1. amorphous SiO2 slab terminated with OH at an areal density of 4.1 nm⁻², etch step (*O)SiF3 + HBr(g) → *OH + SiBrF3(g) (HBr breaking the last Si-O back bond; once the site has reacted with 2 HF), at the Si atom initially coordinated to three F at 1.56, 1.57 and 1.57 Å and one O at 1.60 Å, breaking the 1.60 Å bond, 1.45 nm² supercell: HSE06-D3(BJ)//r2SCAN+rVV10 with a CCSD(T) cluster correction (remark: r2SCAN+rVV10 missed its lab check on barriers; a lower path may exist; one patch of a glass that a learned potential made; one site of one small amorphous model; the surface is metastable, as it has a lower form) activation barrier relative to the adsorbed reactants 1.46 eV, TS energy relative to isolated reactants 1.07 eV, energy barrier for the back reaction from the adsorbed product complex 0.83 eV
2. Si0.5Ge0.5(100)-(2×1), with one H on each dimer atom, etch step H2O2(g) → H2O (near the surface, with no covalent bond to it) + O (on its neighbour Si and the site's own Ge), with the surface's Si-Ge (the named bond) parted (the first reaction of H2O2 near the Ge-Si dimer bond of (*Ge)2(*SiH)GeH), 1.22 nm² cell: RPBE//r2SCAN+rVV10 (remark: r2SCAN+rVV10 missed its lab check on barriers; another bond may react more easily; one random arrangement of the alloy) activation barrier relative to the adsorbed state 0.69 eV, transition state energy with respect to the separated reactants 0.78 eV, energy barrier for the back reaction 4.72 eV, largest cumulative energy rise between any state and a later one on the reaction pathway 0.78 eV
3. 4H-SiC(0001), with one H on each top Si atom, reaction Si-H* + Hf(NMe2)4 → Si-Hf(NMe2)3* + HNMe2 (Hf(NMe2)4 = tetrakis(dimethylamido)hafnium), 0.98 nm² cell: r2SCAN+rVV10 (remark: this method missed its lab check on barriers; from a constrained structure, not a true saddle; on the hexagonally stacked one of this polytype's two terraces) activation energy from the adsorbed state 0.89 eV, ETS relative to the separated reactants 0.30 eV
4. Si(100)-(2×1), with one H on each dimer atom, etch step (*Si)2(*SiH)GeF + HF(g) → (*Si)2GeF2 + *SiH2 (HF breaking the Ge-Si dimer bond; Ge in place of the reacting Si atom), 1.18 nm² cell: ωB97M-V//r2SCAN+rVV10 with a CCSD(T) cluster correction (remark: r2SCAN+rVV10 missed its lab check on barriers) activation barrier relative to the adsorbed state 1.86 eV, transition state energy with respect to the separated reactants 1.44 eV, energy barrier for the back reaction 2.08 eV
5. bare Ru(0001), reaction CoCp(CO)2 → C7H4CoO2* + H* (by C-H scission; CoCp(CO)2 = dicarbonyl(cyclopentadienyl)cobalt), 1.01 nm² cell: r2SCAN+rVV10 (remark: this method missed its lab check on barriers; a lower path may exist) activation energy from the adsorbed state 0.63 eV, ETS relative to the separated reactants -3.22 eV
6. fluorine-functionalized amorphous HfO2 at a coverage of 6.7 F/nm², reaction aniline → NHPh* + H* (by N-H scission), A = 1.19 nm² per cell: rev-vdW-DF2//r2SCAN+rVV10 (remark: r2SCAN+rVV10 missed its lab check on barriers; includes a rearrangement of the surface; one patch of a glass that a learned potential made; the slab has a lower form) activation energy from the adsorbed state 1.26 eV
7. Ge(110) with H termination away from the reaction site, reaction H2Se(g) → SeH* + H* (dissociative adsorption) at two bonded surface atoms (bare Ge and bare Ge), A = 1.36 nm² per surface cell: HSE06-D3(BJ)//r2SCAN+rVV10 with a CCSD(T) cluster correction (remark: r2SCAN+rVV10 missed its lab check on barriers) activation barrier relative to the adsorbed state 0.36 eV, ETS relative to separated reactants -0.39 eV, activation energy for the back reaction 1.76 eV
8. TiN(111) terminated by a full O overlayer where the next N plane would sit, with one H per three O, reaction OH* + EtOH → OEt* + H2O (EtOH = ethanol), A = 0.93 nm² per cell: r2SCAN+rVV10 (remark: this method missed its lab check on barriers) activation energy from the adsorbed state 2.32 eV, ETS relative to the separated reactants 1.53 eV
9. bare Cu(111) slab, reaction SiMe(NMe2)3 → SiMe(NMe2)2* + NMe2* (SiMe(NMe2)3 = tris(dimethylamino)(methyl)silane), A = 0.88 nm² per cell: optB88-vdW//r2SCAN+rVV10 (remark: r2SCAN+rVV10 missed its lab check on barriers; crowded by its periodic images) activation energy from the adsorbed state 1.58 eV, ETS relative to the separated reactants 0.80 eV
10. a-TiO2 slab with 4.1 surface OH per nm², reaction C2H5O* + H2O → EtOH + OH* at a full inhibitor layer of ethanol (bound by EtOH + OH* → C2H5O* + H2O; 4.1 per nm²), A = 1.46 nm² per cell: HSE06-D3(BJ)//r2SCAN+rVV10 (remark: r2SCAN+rVV10 missed its lab check on layers' densities and losses; one patch of a glass that a learned potential made) activation energy from the adsorbed state 0.81 eV, ETS relative to the separated reactants 0.04 eV, energy change of reaction from isolated reactants to adsorbed products -0.32 eV, energy of the separated products relative to the separated reactants 0.32 eV, byproduct desorption energy, E_des 0.64 eV
11. native cobalt oxide, modelled as wurtzite CoO(0001) with 5.7 bridging OH/nm², reaction O-H* + RuCp2 → O-Ru(C5H5)* + CpH (RuCp2 = bis(cyclopentadienyl)ruthenium), A = 1.40 nm² per cell: HSE06-D3(BJ)//r2SCAN+rVV10 (remark: r2SCAN+rVV10 missed its lab check on barriers) activation energy from the adsorbed state 2.18 eV, ETS relative to the separated reactants 1.41 eV
12. β-phase Si3N4(0001) with surface group densities of 6.0 nm⁻² (NH2) and 6.0 nm⁻² (NH), reaction N-H* + MoF6 → N-MoF5* + HF (first ligand exchange), A = 1.50 nm² per surface cell: r2SCAN+rVV10 (remark: this method missed its lab check on barriers; a lower path may exist) activation barrier relative to the adsorbed state 1.08 eV, ETS relative to separated reactants 0.00 eV, overall energy barrier including desorption (largest rise from any state to a later one) 1.08 eV
13. bare W(110) slab, reaction SiMe3Cl → SiC3H9* + Cl* (SiMe3Cl = chlorotrimethylsilane), A = 1.13 nm² per cell: r2SCAN+rVV10 (remark: this method missed its lab check on barriers) activation energy from the adsorbed state 0.48 eV, ETS relative to the separated reactants -0.32 eV
14. α-Al2O3(0001), hydroxylated, 15.3 bridging OH groups/nm², reaction O-H* + ZrCl4 → O-ZrCl3* + HCl (first ligand exchange), A = 1.37 nm² per surface cell: RPBE//r2SCAN+rVV10 (remark: r2SCAN+rVV10 missed its lab check on barriers) activation barrier relative to the adsorbed state 1.06 eV, ETS relative to separated reactants 0.43 eV
15. hexagonal wurtzite ZnO(0001) surface hydroxylated with 5.6 bridge-bonded OH per nm², reaction O-H* + GaCl3 → O-GaCl2* + HCl (first ligand exchange), A = 1.08 nm² per surface cell: RPBE//r2SCAN+rVV10 (remark: r2SCAN+rVV10 missed its lab check on barriers; the polar slab has an unscreened field; the saddle may be that of another motion) barrier height with respect to an intermediate 1.79 eV, ETS relative to separated reactants -0.58 eV, reverse barrier relative to an intermediate state 1.05 eV, overall energy barrier including desorption (largest rise from any state to a later one) 1.79 eV
16. Si2N2O in the amorphous state, reaction Si-O + H2O → Si-OH + H-O of one molecule with one Si-O bond, at the bond with the lowest TS energy found: r2SCAN+rVV10 (remark: barely checked against measurements; a learned potential made the glass; probably about 0.2 eV too low, to judge by coupled cluster on molecules; the attacked bond doesn't fully break) energy barrier relative to the most stable pre-reaction complex at the bond 0.55 eV
17. H-terminated Si(001)-(2×1) apart from the reaction site, with one P atom in the nearest equivalent top-layer site not bonded to the reaction site, reaction Si2H6(g) → SiH3* + SiH3* (dissociative adsorption) at the two atoms of one dimer (bare Si and bare Si), P with no H attached, in-plane cell area 2.36 nm2: HSE06-D3(BJ)//r2SCAN+rVV10 (remark: r2SCAN+rVV10 missed its lab check on barriers) activation barrier relative to the adsorbed state 0.58 eV, ETS relative to separated reactants -0.07 eV, activation energy for the back reaction 2.82 eV, max(Ej − Ei) over all states i and later states j of the reaction path 0.58 eV
18. otherwise clean Ge(001)-2×1 in which the first atom's dimer partner is one B atom, reaction Cl* + H* → HCl(g) (recombinative desorption) at neighbouring atoms of two dimers in one row (Ge-Cl and Ge-H), A = 2.56 nm² per surface cell: HSE06-D3(BJ)//r2SCAN+rVV10 (remark: r2SCAN+rVV10 missed its lab check on barriers) energy barrier 1.72 eV, reverse barrier height with respect to the products in their adsorbed state 0.23 eV, overall energy barrier including desorption (largest rise from any state to a later one) 1.76 eV
19. bare Mo(110) slab, reaction BuCCH → C6H9* + H* (by C-H scission; BuCCH = 1-hexyne), A = 1.12 nm² per cell: r2SCAN+rVV10 (remark: this method missed its lab check on barriers) activation energy from the adsorbed state 1.11 eV, ETS relative to the separated reactants -3.54 eV
20. AlF3 (amorphous), ligand transfer F* + Si(CH3)4 → CH3* + SiF(CH3)3, which hands CH3 to a top Al atom (originally bonded to 5 F), surface area of 1.39 nm² per cell: rev-vdW-DF2//r2SCAN+rVV10 (remark: r2SCAN+rVV10 missed its lab check on barriers; a lower path may exist; one site of one small amorphous model) activation barrier relative to the adsorbed state 1.86 eV, transition state energy with respect to the separated reactants 1.30 eV, energy barrier of the back reaction from the adsorbed products 1.35 eV
21. otherwise H-covered GaN(0001), reaction NH3(g) + C2H5* → NH2* + C2H6(g) (exchange with a surface group; the molecule's H atom bonds to the surface group's C atom, and the rest of the molecule stays on the surface) at a surface Ga atom, H on three top atoms in four, a neighbouring Ga bears H, 1.05 nm² cell: ωB97M-V//r2SCAN+rVV10 (remark: not checked against measurements) activation barrier relative to the adsorbed state 2.03 eV, ETS relative to separated reactants 0.09 eV, reverse barrier height with respect to the products in their adsorbed state 1.19 eV